crystal  space group  case  functional  remark  result
Hf6NO  R-3  -  r2SCAN meta-GGA  -  density of states within about 0.2 eV of the Fermi level 0.407 states/eV per atom
tetragonal MgCdZnSnS4  I-4  -  r2SCAN meta-GGA  -  theoretical smallest direct gap 2.095 eV
FeMnNi3  Cmcm  at 10 GPa  r2SCAN meta-GGA  -  theoretical band gap 0.00 eV
tetragonal HoY2O4I  P4/mmm  -  DFT (PBEsol)  -  magnetic moment 0.50 μB per atom
tetragonal Nb2Mn4GeSi  P4/mmm  -  r2SCAN meta-GGA  doubtful: it relaxed to a cell whose proportions differ from the given one's by over 8%; without LO-TO splitting  highest zone-center phonon 295 cm⁻¹
TiZr3S4Se4  P3m1  +1% uniaxial strain along [1-100]  HSE06+D3  -  theoretical band gap 0.93 eV
Cd2Hg2ZnSe5  I-4m2  +2% uniaxial strain along [001], other dimensions held  HSE06 hybrid DFT  -  mean distance to the nearest neighbour 2.631 Å; shortest distance from Zn to its first shell of neighbours 2.526 Å; longest distance from Zn to its first shell of neighbours 2.526 Å
monoclinic Cd2SnGeP2As2  C2  -  HSE06 hybrid DFT  -  theoretical smallest direct gap 0.900 eV